[HSE06 + a hydrogenic model with r2SCAN's band mass] zinc(II) oxide, Na in an interstitial position (remark: a lower state may be missing; the host's gap may be too narrow; this method missed its lab check): E(0/+1) - E_VBM = 2.51 eV, E_CBM - E(0/+1) = 0.03 eV
[HSE06] scandium aluminum nitride ScAl₇N₈ in Cm, no. 8, Zn in an interstitial position, ordered alloy (remark: a lower state may be missing; not converged with the cell's size; a charge may not be stable; the host's gap may be too narrow; this method missed its lab check): E(-1/0) - E_VBM = 5.14 eV, E_CBM - E(-1/0) = 0.23 eV
[DD-RSH-CAM + a hydrogenic model with r2SCAN's band mass] zinc-blende InSb in F-43m, interstitial H (remark: an unsure finite-size correction; spin-orbit coupling matters here, and is left out; this method missed its lab check): E(0/+1) - E_VBM = 0.44 eV, E_CBM - E(0/+1) = 0.00 eV
[HSE06] free-standing 2H-WS₂ monolayer with an adsorbed Ti atom (remark: such values missed their lab check): E(+1/+2) - E_VBM = 0.26 eV, E_CBM - E(+1/+2) = 2.10 eV, CTL (+2/+1) w.r.t. vacuum = -5.85 eV